Crystal, Symmetry, Case, Method, Remark, Result
orthorhombic La3CuO6, Cmc21, -, r2SCAN, -, theoretical largest spacing between adjacent energy levels near the Fermi level 3.148 eV; theoretical E_LUMO − E_HOMO 0.703 eV
triclinic Y6BiAs2S3, P-1, "neutral sulfur vacancy (V(S)) (site 1 of 2), 36-atom supercell, elemental reference states", optB88-vdW, doubtful: it includes the strain energy of another functional's geometry, E_f 4.9 eV
RuNi, P3m1, "(11-20) surface, 5.3 Å film", PBEsol, -, magnetic moment per atom 0.2 μ_B/atom
Mo3Ru5, P-6m2, "Fe substituting for Mo (site 2 of 2), 16.7% Fe", AM05, -, D(E) averaged from about 0.4 eV below to about 0.4 eV above EF 0.990 states/eV per atom
Cu3Au-type NbIr3, -, "scandium on the niobium site (Sc(Nb)), 1/8 substitution", PBEsol, -, ΔE_sub -0.4 eV
trigonal SnSi15, P3m1, -, r²SCAN+SOC, -, D(E) averaged from about 0.4 eV below to about 0.4 eV above EF 0.058 states/eV per atom
In8As3Sb5, P-1, -, HISS+SOC, -, D(E) averaged from about 0.4 eV below to about 0.4 eV above EF 0.420 states/eV per atom
CsAuClF2, C2/m, -, PBEsol+D3(BJ), doubtful: it includes the strain energy of another functional's geometry, ΔHf -1.5 eV atom⁻¹
trigonal FrK2H3, P-3m1, "(11-20) facet, 6.2 Å thick", r2SCAN, -, surface energy per unit area 0.3 J m⁻²
Hf2ZrTaFe8, P3m1, -, rVV10, -, D(E) averaged from about 0.4 eV below to about 0.4 eV above EF 1.063 states/eV per atom; spin polarisation near the Fermi level -10.26 %; maximum site-projected spin moment 1.778 Bohr magnetons
tetragonal HfPdIn2, P4/mmm, "zinc on the indium site (Zn(In)), 1/16 substitution", PET-OMAD-S (machine-learned potential), -, ΔE_sub 0.2 eV
orthorhombic Cd2GeAs4, Pnma, "aluminum on the germanium site (Al(Ge)), 1/4 substitution", PBEsol, -, ΔE_sub -0.3 eV
monoclinic PbGe2F6, C2/m, "(010) facet, 10.4 Å thick", OFR2, doubtful: it includes the strain energy of another functional's geometry, surface energy per unit area 0.1 J m⁻²
orthorhombic VWGeSi3, Amm2, "(010) facet, 9.0 Å thick", PBEsol, -, mean NN distance 2.526 Å; film thickness measured between the outermost atomic centers 7.309 Å; minimum atomic pair distance r_min 2.487 Å
Pd7Cu5, -, "thin (100)-oriented layer, t_film ≈ 7 Å, surface ∥ parent {10-10}_hex, Ni replacing the outermost Cu", HSE06, -, work function Φ 4.8 eV
hexagonal GeSi2C2Sn, P63mc, "neutral tin-on-silicon antisite defect (Sn(Si)) (3-fold site), 36-atom supercell, elemental reference states", r²SCAN+SOC, doubtful: it includes the strain energy of another functional's geometry, E_f -0.2 eV
La3GaO, P4/mmm, "neutral Ga interstitial, 25-atom cell, from the pure elements", MACE-MPA-0 (machine-learned potential), -, E_f 0.5 eV
orthorhombic TaAu5, Amm2, "zirconium on the tantalum site (Zr(Ta)), 1/6 substitution", WC, doubtful: it includes the strain energy of another functional's geometry, ΔE_sub -1.4 eV
B19 VPt, -, -, MACE-MPA-0 (machine-learned potential), -, ΔHf -0.5 eV atom⁻¹
half-Heusler VRuSb, -, "(110) facet, 10.6 Å thick", r2SCAN, doubtful: the gap is so narrow that the bands may be crossed or inverted, theoretical Eg 0.1 eV
LiAlO2, I41/amd, "Zn substituting for Al, 1 in 10", BEEF-vdW, -, theoretical largest spacing between adjacent energy levels near the Fermi level 5.422 eV; theoretical E_LUMO − E_HOMO 0.017 eV
cubic Mo15Co, Pm-3m, "neutral molybdenum vacancy (V(Mo)) (site 2 of 4), periodic cell with 32 atoms", PBEsol, -, D(E) averaged from about 0.4 eV below to about 0.4 eV above EF 0.857 states/eV per atom; spin polarisation near the Fermi level -1.38 %; maximum site-projected spin moment 1.237 Bohr magnetons
orthorhombic MgCd2Hg2S5, Imm2, -, BEEF-vdW, -, harmonic mean of the directional hole effective masses 0.325 m0
tetragonal AgFeI4, I-4, -, r2SCAN, not the ground state, maximum site-projected spin moment 3.703 Bohr magnetons
hexagonal NbAu2, P6/mmm, "scandium on the niobium site (Sc(Nb)), 1/9 substitution", r2SCAN, doubtful, ΔE_sub -1.8 eV
orthorhombic Ag2La4HgSn, Pmmm, -, PBEsol, -, D(E) averaged from about 0.4 eV below to about 0.4 eV above EF 0.952 states/eV per atom
Sc2AuAl3, R-3m, "Pd substituting for Au, 1 in 8", r2SCAN, -, a 5.367 Å; lattice parameter c 12.86 Å; average distance from the impurity site to the 6 nearest atoms 2.606 Å; volume change per atom -0.285 %
hexagonal Fr3As, P63/mmc, "neutral interstitial hydrogen atom (H(i)), periodic cell with 24 atoms", TASK, doubtful, D(E) averaged from about 0.4 eV below to about 0.4 eV above EF 1.010 states/eV per atom
rhombohedral Mn4GeS8, R-3m, -, r²SCAN-L, -, D(E) averaged from about 0.4 eV below to about 0.4 eV above EF 0.513 states/eV per atom; spin polarisation near the Fermi level 18.90 %; maximum site-projected spin moment 4.068 Bohr magnetons
rhombohedral RhPt2Al4, R-3m, "(10-11) facet, 10.8 Å thick", TM, -, D(E) averaged from about 0.2 eV below to about 0.2 eV above EF 0.184 states/eV per atom
NaBaHgBi, F-43m, -, mBEEF, doubtful: it includes the strain energy of another functional's geometry, ΔHf -0.7 eV atom⁻¹
tetragonal Hf3Ge2, P4/mbm, "molybdenum on the germanium site (Mo(Ge)), 1/12 substitution", PBEsol, -, D(E) averaged from about 0.4 eV below to about 0.4 eV above EF 0.658 states/eV per atom